Calculated properties

When a single Ag adatom at a B step (with a triangular microfacet) of Ru(0001) is calculated with PBEsol (remark: the same calculation in r2SCAN+rVV10 missed its lab check on barriers), the upper-terrace surface diffusion activation energy, hop mechanism is 0.080 eV, the diffusion barrier for hopping along the lower step edge is 0.431 eV, the descent saddle-point energy for the hop mechanism, relative to the upper-edge adsorption site is 0.559 eV and the ES barrier for descent by hopping, E$_{saddle}$(step) − E$_{saddle}$(terrace) is 0.535 eV.